Simulation summary

Compound	Space group	System	Method	Result	experiment
Mn$_{3}$Ir	P6$_{3}$/mmc	-	r²SCAN	volume per atom 11.4 Å^3/atom	-
SnSSe	-	2D slab, +1.5% in-plane uniaxial strain perpendicular to the shortest lattice vector	rev-vdW-DF2	calculated bandgap energy 0.68 eV	-
AuAlO2	R-3m	started as C2/m	MACE-MPA-0 (machine-learned potential)	structural energy difference relative to the R$\bar{3}$m form 0.00 meV/atom	-
magnesium germanium nitride	P$\bar{6}$m2	-	GGA-PBEsol	cell length a 3.505 angstrom; unit cell dimension c 4.141 angstrom; density 4.709 g/cc; mean distance to the closest neighbouring atom 2.024 angstrom	MgGeN2 (Pna21): density 4.41 g/cm³ (X-ray density, X-ray powder diffraction)
Pb2ZrSnO6	Amm2	at 3 GPa	PBE0@PBE	calculated minimum vertical band gap 4.484 eV	-
CdMnS2	C2/m	-	PET-OMat-S (machine-learned potential)	B$_{0}$ 73 GPa	-
PtZn$_{2}$	Fm$\bar{3}$m	-	PET-MAD-S 1.6 (machine-learned potential)	B$_{0}$ 112 GPa	-
YAlN$_{2}$	R$\bar{3}$m	-	LDA	volume per atom 11.1 Å^3/atom	-